DFT results

B2GP-PLYP-D3(BJ)//ωB97X-D3(BJ) predicts that the gas-phase dissociative electron attachment e⁻ + NHiPr → MeCH=NH + CH3⁻ (parent molecule: isopropylaminyl radical) (remark: not checked against measurements) has a 0 K thermochemical limit for the reaction of 0.68 eV.
LDA gives Gd-substituted wurtzite AlN (33.3% cation-site substitution) ((0001) film, +3% epitaxial strain, one Al$_{32}$Gd$_{16}$N$_{48}$ SQS supercell, single-domain state) (remark: not checked against measurements) a second-order elastic constant C11 of 224 GPa, a second-order elastic constant C12 of 112 GPa, a second-order elastic constant C13 of 114 GPa, a second-order elastic constant C33 of 205 GPa and a second-order elastic constant C44 of 84 GPa.
r2SCAN + SOC predicts that YRh$_5$ in P6/mmm (remark: not checked against measurements; the lattice has imaginary phonons at 295 K in one or more functionals) has an areal ballistic conductance for transport normal to the (0001) plane of 1.03 ×10¹⁵ S/m², an areal ballistic conductance for transport normal to the (10$\bar{1}$0) plane of 0.799 ×10¹⁵ S/m², an areal ballistic conductance for transport normal to the (11$\bar{2}$0) plane of 0.831 ×10¹⁵ S/m², an areal ballistic conductance for transport normal to the (10$\bar{1}$1) plane of 1.01 ×10¹⁵ S/m² and a ⟨G/A⟩ in the ballistic limit, averaged over all plane normals of 0.942 ×10¹⁵ S/m².
PBEsol gives Mn solute at the Σ9 (221)[1$\bar{1}$0] STGB in fcc Ir (solute in place of Ir, solute density per area 1.13 nm⁻²) a local magnetic moment on the Mn solute of 2.67 Bohr magnetons.
rev-vdW-DF2 on r2SCAN+rVV10 geometries gives the reaction Si-H + HF → Si-F + H2 of one molecule with one Si-H bond in hydrogenated amorphous silicon carbide (SiC:H) with 42% H (modelled as Si40C44H60) (at one 1.48 Å bond picked as typical, with the attacked Si bonded to 1 H and 3 C, and the leaving H to 1 Si) (remark: the same calculation in r2SCAN+rVV10 missed its lab check on reaction energies; the glass is a bond-switching model) an overall reaction energy from the separated molecule and glass to the reacted glass and gaseous by-product (negative if exothermic) of -1.17 eV.
transition-state theory on optB88-vdW//r2SCAN+rVV10 gives MoOCl4 adsorbed on a full inhibitor layer of acetylacetone (enol) (bound by Hacac + OH* → C5H7O2* + H2O; 3.6 per nm²), less one molecule per cell, on amorphous Al$_2$O$_3$ surface with an OH density of 7.2 nm⁻² (at a gas pressure of 10 Pa, in a 1.11 nm² simulation cell) (remark: not checked against measurements; a better pose may have been missed; one patch of a glass that a learned potential made; the slab has a lower form; with estimated vibrations) a base-10 logarithm of the equilibrium fractional coverage of the intact adsorbate at 400 °C, without reactions of -6.6.
transition-state theory on rev-vdW-DF2//r2SCAN+rVV10 gives the reaction [C2H5O]* + Hf(NMe2)4 → NMe2* + [C2H5O]Hf(NMe2)3 (Hf(NMe2)4 = tetrakis(dimethylamido)hafnium) at a full inhibitor layer of ethanol (bound by EtOH → C2H5O* + ½ H2; 4.7 per nm²), less one molecule per cell, on bare Cu(111) (1.48 nm² cell, gas at 10 Pa) (remark: not checked against measurements; from a constrained structure, not a true saddle; the top may be a constrained point on the way into the layer; with estimated vibrations) a log10(net TOF / s⁻¹) at 150 °C, without competing reactions of -6.3, a log10(net TOF / s⁻¹) at 250 °C, without competing reactions of -6.1 and a log10(net TOF / s⁻¹) at 350 °C, without competing reactions of -6.0.
HSE06 ΔSCF on r2SCAN+rVV10 geometries predicts that a Cl atom (bonded to Si, and to Hf of the surface) of intact adsorbed SiMe3Cl on monoclinic HfO$_2$($\bar{1}$11) hydroxylated to 2.3 bridged and 2.3 terminal OH groups/nm² (surface coverage 0.76 nm⁻²) (remark: not checked against measurements; at best metastable, as a reacted form is lower) has a Cl 2p3/2 BE shift (ref. Si-bonded Cl in TMCS gas) of -0.04 eV.
LDA predicts that monoclinic (P21/c) ZrO2 with Fe on 6.25% of the cation sites and compensating vacancies on 1.56% of the O sites (stress-free, one quasi-random Zr30Fe2O63 cell) (remark: not checked against measurements) has an average high-frequency dielectric constant ε$_∞$ of 5.45.
r2SCAN ΔSCF on r2SCAN+rVV10 geometries predicts that an N atom (bonded to N and O, and to 2 Mo of the surface) of intact adsorbed N2O on bare Mo(110) (coverage 0.89 per nm²) (remark: at best metastable, as a reacted form is lower) has a N 1s core-level binding energy relative to E$_F$ (calibrated against one experimental peak) of 399.82 eV.
r2SCAN-D4//PBE0-D3(BJ) predicts that the gas-phase reaction InH2(CF3) → InH + CHF3 (remark: not checked against measurements) has a reaction enthalpy ΔH$_r$ at T = 298 K of -21.2 kJ/mol.
optB88-vdW//rev-vdW-DF2 gives the surface reaction CH$_3$N(CH$_3$)CH$_2$CHN(CH$_3$)CH$_3$_ads → CH$_3$N(CH$_3$)CH$_2$CHN(CH$_2$)CH$_3$_ads + H_ads on CoAl(110), Al/Co termination (remark: the same calculation in rev-vdW-DF2 missed its lab check) an E$_a$ from the adsorbed reactant of 0.49 eV.
RPBE//rev-vdW-DF2 gives the reaction MoO(NH3)Cl3* → MoOCl3* + NH3* on Mo/N-terminated β-Mo2N(001) (remark: this method puts whole depositions too far uphill; the program warned about an electronic state) a reaction energy with each species adsorbed separately of -0.03 eV.
r2SCAN with a full core hole predicts that an O atom (neighbours Ga at 1.87 Å (which has 4 O), Zn at 2.06 Å (4 O), In at 2.16 Å (6 O), In at 2.26 Å (5 O)) in non-crystalline In–Ga–Zn oxide with [In]:[Ga]:[Zn] = 5:1:6 (defect-free, melt-quenched sample 2, broadened by 1 eV, energy scale aligned to the experimental peak of ZnO) (remark: such values missed their lab check; a learned potential made the glass) has a rising-edge energy at 0.25 Mb in the O K-edge absorption spectrum of 532.14 eV, a centroid energy of the O K-edge absorption spectrum between 528 and 548 eV of 538.77 eV, an oxygen K-edge absorption peak energy (1st of 3 peaks) of 534.6 eV, an O K-edge absorption peak energy (2nd of 3 peaks) of 536.4 eV and an O K-edge XANES peak position (peak 3 of 3) of 538.8 eV.
rev-vdW-DF2 predicts that the band of the Si-H stretch of SiH bonded to Ge and two Si (one mode per cell) at the reacting site after the step SiH4(g) → SiH3* + H* (at two bonded surface atoms (bare Ge and bare Ge)) on otherwise H-covered Si(110) (1.3 nm² cell) (remark: the product may have lower forms) has a harmonic frequency ω of 2072 cm⁻¹.
HSE06 gives Ir replacing one Pd atom in isolated 1L pentagonal PdS$_2$ (remark: such values missed their lab check) an E(+1/0) - E$_{VBM}$ of -0.11 eV, a donor ionization energy (+1/0) of 2.30 eV, a defect level ε(+1/0) with respect to the vacuum level of -6.32 eV, an acceptor ionization energy (0/-1) of 1.65 eV, an E$_{CBM}$ - E(0/-1) of 0.54 eV and a defect level ε(0/-1) with respect to the vacuum level of -4.55 eV.